Simulation summary

| Crystal | Space group | Case | Method | Remark | CBM effective mass [mₑ] |
|---|---|---|---|---|---|
| tetragonal lead(II) titanate | P4mm, no. 99 | - | AM05 | doubtful | 0.71 |
| SnZnCSe | I2₁2₁2₁, no. 24 | - | r2SCAN+D3(BJ) | doubtful: the gap is so narrow that the bands may be inverted | 0.29 |
| InAl4Sb5 | R3m | - | GGA-PBEsol | doubtful | 0.16 |
| ordered Ge₀.₂₅Si₀.₇₅O₂ | C2, no. 5 | - | GGA-PBE | - | 0.62 |
| Pt₂SnS₆ | P3̄1m, no. 162 | (0001) biaxial strain, ε∥ = +2%, ε⊥ = 0 | rev-vdW-DF2 | - | 0.84 |
| TiHfMgO₅ | Amm2, no. 38 | - | GGA-PBEsol | doubtful | 2.99 |
| Ge3Se2S4 | P-1 | - | r2SCAN+D3(BJ) | doubtful | 0.34 |
| In₅LiTe₈ | C2, no. 5 | - | r²SCAN | - | 0.14 |
| ordered Zr₀.₂₅Ti₀.₇₅O₂ | Pmmm, no. 47 | - | TPSS | - | 0.97 |
| Ga3AlS6 | Cm | - | GGA-PBE | - | 0.18 |
| Ti₂LuCsO₆ | Amm2, no. 38 | - | mBJ | - | 2.04 |
| ZrSnO₃ | P4mm, no. 99 | - | GGA-PBEsol | - | 0.35 |
| ordered Ge₀.₇₅Si₀.₂₅O₂ | P2/m, no. 10 | P = 10 GPa | vdW-DF-C09 | - | 0.33 |
| YScInN3 | I4mm | - | optB86b-vdW | doubtful | 0.29 |
| AlGaScN₃ | I4mm, no. 107 | under biaxial strain of -3% in the (001) plane | revPBE | - | 0.24 |
| GeWO₅ | I4mm, no. 107 | - | GGA-PBE | doubtful | 1.12 |
| TiSiO₄ (titanium orthosilicate) | P3̄m1, no. 164 | using the HfSiO₄ cell parameters | GGA-PBE | - | 1.38 |
| AgCuCl2 | P3m1 | +3.6% biaxial strain in the (0001) plane, other dimensions held | r²SCAN | - | 0.28 |
| Ta2O5 | Pbam | - | mBJ | - | 0.81 |
| MgAgPO4 | Cmcm | - | GGA-PBEsol | - | 0.40 |
| Li₄TiO₄ (lithium orthotitanate) | Cmcm, no. 63 | +2.25% shear, axes [001] and [010] | GGA-PBEsol | doubtful | 3.93 |
| ZnSr₂N₂ | I4/mmm, no. 139 | under biaxial strain of -2% in the (100) plane | DFT-LDA | - | 0.53 |
| orthorhombic silicon(IV) selenide | - | under biaxial strain of -1.5% in the (100) plane | r2SCAN+D3(BJ) | - | 0.65 |
| ordered In₀.₂Ga₀.₈As | I4̄m2, no. 119 | - | r²SCAN | - | 0.04 |
| ordered Si₀.₂₅Ge₀.₇₅C | P4̄3m, no. 215 | under uniaxial strain of +2% in the [001] direction | r2SCAN+D3(BJ) | - | 0.37 |
| AlIn₃P₃As | Aem2, no. 39 | under uniaxial strain of -1% in the [010] direction | GGA-PBEsol | - | 0.07 |
| AlIn₂As₃ | Pm, no. 6 | +2.4% strain along the [100] axis, no transverse cell relaxation | r²SCAN | - | 0.05 |
| Cu₂NaBr₃ | Cmcm, no. 63 | - | AM05 | - | 0.39 |
| Al5NP4 | Imm2 | +1.6% uniaxial strain along [010] | PBE+D3(BJ) | - | 0.45 |
| ordered Ge₀.₅Si₂.₅N₄ | R3̄m, no. 166 | P = 9 GPa | GGA-PBEsol | - | 0.33 |
| HfZrSn2S8 | Pm | +2% biaxial strain in the (001) plane | r2SCAN+D3(BJ) | - | 0.86 |
| Na3ScF6 | Fm-3m | - | SCAN | - | 0.60 |